HSE06 gives CaMg3CuSe5 (Imm2) (remark: doubtful: it includes the strain energy of another functional's geometry) an energy of mixing from Mg4CuSe5 and Ca4CuSe5 in the Immm structure of 20.43 meV/atom.
HSE06 gives Sn2Si3C2Ge3(100) surface (I-4m2) (3.7 Å film) (remark: doubtful: it includes the strain energy of another functional's geometry) a surface energy of 0.84 J/m².
vdW-DF-C09 gives Pt3TeSe3S2 (Cm) (remark: doubtful: it includes the strain energy of another functional's geometry) an energy of formation of -0.36 eV per atom.
LDA gives anatase-type ZrO2(110) surface (4.2 Å film) an electron affinity of 2.98 eV. Measurements on ZrO2 (phase not stated) find an electron affinity of 2.5 eV.
PBEsol predicts that C substituting for N (next to 1 Al and 3 In) in InAlN2 (R3m) (1 in 16) has a substitution energy of 3.56 eV.
r²SCAN+SOC predicts that a Cd-on-Ga substitution (CdGa) (site 1 of 3) in Sr2Pd3AuGa4 (P-4m2) (1 in 16) has a density of states within about 0.4 eV of the Fermi level of 0.467 states/eV per atom.
HSE06 gives W substituting for Mo in A15 Mo3Si (Pm-3n) (1 in 24) (remark: doubtful: it includes the strain energy of another functional's geometry) a substitution energy of 0.37 eV.
SOGGA predicts that HfZrTi2Te6 (Pm) has an energy of formation of -0.81 eV per atom.
HISS predicts that MAX-phase Mo2GaC(10-10) surface (13.1 Å film) has a calculated band gap of 0.00 eV. As measured, bulk Mo2GaC (MAX phase, P63/mmc) has a band gap of 0 eV (a metal, no gap).
PBEsol gives a neutral In-on-Rh antisite in SrRhZnIn (R3m) (32-atom cell, from the pure elements) (remark: doubtful) a defect formation energy of 0.62 eV.
r²SCAN+D3(BJ) gives an atomically thin sheet of AsSeCl (C2/m) (3 layers) a hole mass (harmonic mean over directions) of 0.694 m_e.
HSE06 predicts that IrBiP(110) surface (P21/c) (8.6 Å film) has a work function of 4.25 eV.